Computed values

Crystal, Case, Theory, Remark, Lower end of the Ru–Ru bond-length range [angstrom], Maximum Ru–Ru bond length [angstrom], Ru–Cl bond length to the adsorbate [angstrom]
"O-precovered Ru(0001) (0.25 ML, hcp sites, 2×2)", "surface Ru atom (bonded to 9 Ru, and to Cl of the adsorbate; 1.2 Å below the adsorbate-free surface's top heavy atom; one of 3 alike) beside intact adsorbed Si2Cl6, adsorbate coverage of 0.99 per nm²", r2SCAN+rVV10, "at best metastable, as a reacted form is lower", 2.57, 2.73, 2.42